First-principles data

According to r2SCAN meta-GGA, Mn substituting for Cu in CFTS in I-42m (1 out of 8) (remark: not the ground state) has a lattice constant a of 5.470 Å, a lattice constant c of 10.72 Å, a mean distance from the doped site to its 4 nearest neighbours of 2.408 Å and a change in volume per atom of 1.795 %.
According to r2SCAN meta-GGA, Li substituting for V in V in Im-3m (1 in 32) has a lattice constant a of 2.983 Å, a mean distance from the doped site to its 8 nearest neighbours of 2.609 Å and a change in volume per atom of -0.020 %.